Crystal, Symmetry, System, Functional, Onset energy of strong light absorption (abs. coeff. 10/μm) [eV], Optical reflectivity at a wavelength of 589 nm [%], Refractive index n (λ = 589 nm), Extinction coefficient at 589 nm, Refractive index n (λ = 193 nm), Extinction coefficient at 193 nm
PbTiAs2O8, P-3, with the lattice vectors of BaTiAs2O8, r²SCAN, 3.567, 13.92, 2.191, 0.000, 2.004, 1.354
NaF5, I4_1/amd, under 20 GPa, evGW0@PBEsol, 1.567, 86.00, 2.216, 7.278, 0.255, 0.519
Cd2MgWO6, P2_1/c, -, AK13, 3.510, 16.29, 2.354, 0.000, 1.447, 0.712
PbGe3Te4, R3m, under 3 GPa, LDA, 0.949, 68.10, 4.527, 5.120, 1.011, 1.888